Task: estimate the DFT-LDA result for a (0001)-oriented Na3As-type Rb3As surface (P6_3/mmc, #194) (slab thickness = 10.9 Å).
Answer: work function φ 2.22 eV